{"compound": "polar orthorhombic (Pca21) Hf0.5Zr0.5O2 with Li on 6.25% of the cation sites and compensating vacancies on 4.69% of the O sites", "system": "stress-free, one quasi-random Hf15Zr15Li2O61 cell, single domain, axis 1 the long one and 3 along the polarization as counted from fluorite", "method": "HSE06", "remark": "not checked against measurements; the polar phase is strongly distorted", "e31 [C/m²]": 0.71, "e32 [C/m²]": -1.14, "e15 [C/m²]": 0.14, "e24 [C/m²]": 0.75}
{"compound": "hydroxylated wurtzite ZnO(0001), with 5.6 bridging OH per nm²", "system": "surface O atom (bonded to Zn, and to Si of the adsorbate; accepting an H bond from O; 0.6 Å above the adsorbate-free surface's top heavy atom) beside reacted trisilylamine (split into H8NSi3 (on O and Zn) and H (on Zn)), coverage 0.92 per nm²", "method": "r2SCAN+rVV10", "remark": "the slab has an unscreened polarization field; other products may be lower", "length of the O–Zn bond [Å]": 1.95, "interatomic distance of the O-Si bond (substrate to adsorbate) [Å]": 1.60, "accepted H-bond length (H···acceptor, O donor) [Å]": 1.56}
{"compound": "amorphous In-Ga mixed oxide with a molar In-to-Ga ratio of 1:2", "system": "O atom (bonded to 1 In and 3 Ga; 3.75 Å from the defect) at an O vacancy holding two H (charge +2; as one H on metal and a hydroxyl; the missing O was bonded to 1 In and 2 Ga; nearest metals Ga at 1.9 Å, In at 2.2 Å, Ga at 2.5 Å, Ga at 2.8 Å and Ga at 3.6 Å)", "method": "HSE06 on r2SCAN geometries", "remark": "such values missed their lab check; a learned potential made the glass", "¹⁷O quadrupole coupling constant (C_Q) [MHz]": 1.46}
{"compound": "(100)-oriented Si0.5Ge0.5 (2×1 surface reconstruction, termination of 1 H/dimer atom)", "system": "one impact of a neutral 25 eV Ar atom, incident along the normal, on a line that passes 0.67 Å from H 1.4 Å above the top and 1.18 Å from Ge at the top, slab at 0 K", "method": "r2SCAN+rVV10 on r2SCAN geometries", "remark": "not checked against measurements; a longer run might end differently; one trajectory, not a mean", "net energy change after the Ar impact: relaxed slab with the Ar plus whatever left it at rest, minus pristine slab plus free Ar [eV]": 9.07}
{"compound": "amorphous Ga-Zn mixed oxide with a molar Ga-to-Zn ratio of 1:2", "system": "O atom (bonded to 1 Ga and 3 Zn; 3.46 Å from the defect) at interstitial H (charge -1; as a hydroxyl; nearest metals Ga at 2.4 Å, Zn at 2.4 Å, Zn at 2.5 Å, Zn at 2.6 Å and Zn at 2.7 Å)", "method": "HSE06 on r2SCAN geometries", "remark": "such values missed their lab check; a learned potential made the glass; metals trap two of the electrons, and in HSE06 such forms are almost never as stable as charge +1", "¹⁷O quadrupole coupling constant (C_Q) [MHz]": 1.99}
{"compound": "free-standing (110)-cut membrane of rutile-structured TiO2 (P42/mnm) comprising 6 cationic layers", "system": "2×1 cell, bare, doped with 2 Y for Ti and 1 O vacancy per 38 Å² cell, dopants in the outermost cation layer", "method": "LDA on r2SCAN+rVV10 geometries", "remark": "not checked against measurements; includes a lasting rearrangement of the host", "solution energy (taking up bixbyite Y2O3 and giving off rutile TiO2) [eV per Y]": 0.306, "doping-induced change in the vacuum level difference (dopant-side surface minus opposite surface) [eV]": -0.57}
{"compound": "clean Au(100) surface after uptake of 11.9 Cl atoms/nm²", "system": "removal of one surface atom as AuCl2(g), 1.34 nm² cell", "method": "r2SCAN+rVV10", "remark": "not checked against measurements; a rebuilt layer, which a real surface needn't reach; an upper bound", "lowest removal energy found among the sites, with any ligands supplied by the surface [eV]": 2.56}
{"compound": "C_2O≡Si• near the interface of SiO2 on 3C-SiC(001)", "system": "0.8 Å into the 3C-SiC from interface 1, total charge 0, reaction: Si• + H2O → Si-OH + H", "method": "RPBE", "remark": "one path at one site in one model; the bonds that change differ from those named; a higher saddle may be missing; more than one step, with one saddle converged; the products have a lower arrangement; not checked against measurements", "activation energy of the reverse reaction [eV]": 0.40}
{"compound": "cubic tantalum(IV) carbide", "system": "vacancy–gold defect pair (V_Ta–Au_Ta), in the lowest form on its migration path", "method": "PBEsol", "remark": "a rival form or path lies close; not checked against measurements", "lowest principal elastic dipole moment (positive sign: defect expands the lattice) [eV]": 2.7, "median of the three elastic dipole tensor eigenvalues (positive when the crystal tends to expand) [eV]": 7.7, "P1 (elastic dipole principal values ordered P1 ≥ P2 ≥ P3, positive for dilatation of the crystal) [eV]": 17.3}
{"compound": "[VO(H2O)5]²⁺ + C2H6O7P2²⁻ = [VO(C2H6O7P2)(H2O)3] + 2 H2O (aqueous)", "system": "ligand, in any protonation state: 1-hydroxyethane-1,1-diphosphonate", "method": "r2SCAN-D4/SMD//B3LYP-D4 with no outer waters", "remark": "the same calculation in ωB97M-V/SMD missed its lab check; the method's mean absolute error on like measurements is 10.1 log units", "decadic logarithm of the complexation constant at 25 °C": 20.1}
{"compound": "bare (110) face of In0.5Ga0.5As", "system": "surface As atom (bonded to 2 Ga and In, and to Cl of the adsorbate; 0.6 Å below the adsorbate-free surface's top heavy atom) beside reacted Cl2 (split into Cl (on In) and Cl (on As)), coverage 0.69 per nm²", "method": "PBEsol ΔSCF on r2SCAN+rVV10 geometries", "remark": "its lab check passed, but had no case like this; the alloy is an ordered stand-in; its calibration, in a metal, may not carry over; other products may be lower", "As 3d5/2 BE (vs. E_vac of the adsorbate-free surface, one-point calibration to experiment) [eV]": 46.64}
{"compound": "gaseous Zr(SiMe3)Cl3", "system": "name: trichloro(trimethylsilyl)zirconium", "method": "G0W0@ωB97X-D3(BJ)//ωB97X-D3(BJ)", "remark": "not checked against measurements", "vertical ionization energy from occupied level 7 (counted from the HOMO, degenerate levels as one) [eV]": 13.5, "vertical ionization energy from occupied level 8 (counted from the HOMO, degenerate levels as one) [eV]": 13.9, "vertical ionization energy from occupied level 9 (counted from the HOMO, degenerate levels as one) [eV]": 14.5, "vertical ionization energy from occupied level 10 (counted from the HOMO, degenerate levels as one) [eV]": 15.6, "vertical ionization energy from occupied level 11 (counted from the HOMO, degenerate levels as one) [eV]": 22.1, "vertical ionization energy from occupied level 12 (counted from the HOMO, degenerate levels as one) [eV]": 23.0}
{"compound": "NbAl3", "space_group": "I4/mmm", "system": "Cl migration by the interstitial mechanism, in the fastest direction, within the (001) plane, under 1 bar each of HCl and H2, as if the solution stayed dilute and no compound formed", "method": "r2SCAN+rVV10 + harmonic transition-state theory on rescaled r2SCAN geometries and vibrations", "remark": "not checked against measurements", "log10 permeability in atoms/(m·s) at 100 °C": -73.2, "log10 permeability in atoms/(m·s) at 400 °C": -32.8, "log10 permeability in atoms/(m·s) at 800 °C": -14.0}
{"compound": "(001)-oriented m-HfO2 (P21/c) between two iridium (110) electrodes shorted to each other", "system": "8 cation planes thick, clamped to the polar phase's lattice, twofold axis a along the polar phase's long axis, fcc Ir strained to fit the film, abrupt single-domain model, at the wider of its two interfaces", "method": "r2SCAN+rVV10", "remark": "not checked against measurements", "surface density of contacts between the film's O and the electrode's Ir [per nm²]": 6.4, "shortest O(film)–Ir(electrode) distance [Å]": 1.93, "mean separation of film O and electrode Ir atoms in contact across the interface [Å]": 2.02, "surface density of contacts between the film's Hf and the electrode's Ir [per nm²]": 22.9, "shortest Hf(film)–Ir(electrode) distance [Å]": 2.84, "mean separation of film Hf and electrode Ir atoms in contact across the interface [Å]": 3.31}
{"compound": "interstitial F near the interface of amorphous HfO2 on amorphous InGaZnO4", "system": "5.0 Å into the amorphous InGaZnO4 from interface 2, bonded to 1 In + 1 Zn at charge -1", "method": "r2SCAN", "remark": "one site in one model; shallow levels aren't counted", "q for E_VBM ≤ EF ≤ E_CBM in a-InGaZnO4 [e]": -1}
{"compound": "titanium monosilicide", "space_group": "Pnma", "system": "vacancy-mediated beryllium diffusion, on Si's site, paired with a vacancy of Si, axes b < c < a", "method": "RPBE on r2SCAN geometries", "remark": "the same calculation in r2SCAN missed its lab check", "activation energy for diffusion with a frozen-in vacancy concentration [eV]": 2.64}